DFT results

- Al-site Ru at the symmetric tilt grain boundary with (112) boundary plane and [11̄0] tilt axis in θ-CuAl₂, replacing the most tightly squeezed aluminum atom, one solute atom for every 0.83 nm²: r2SCAN (remark: not checked against measurements; a lower, rearranged form isn't counted) segregation energy E_seg (zero: solute substituting in bulk CuAl₂, negative: bound) -0.79 eV
- S substituting for Cu at the coincidence interface of Al-terminated θ-CuAl2(001) with Ti(0001), substituting on the most compressed Cu site, one solute atom per 1.08 nm², matched at 3:15 surface cells, rotated by 15°, Ti strained by 0.1% and -3.6%: r2SCAN (remark: not checked against measurements; an idealized interface, with no sites tried inside the Ti; the partner has distorted; the host has moments that may be an artifact; the interface was relaxed in a higher electronic state; the solute relaxes over 1 Å off that site) segregation energy E_seg (zero: solute substituting in bulk CuAl₂, negative: bound) -2.33 eV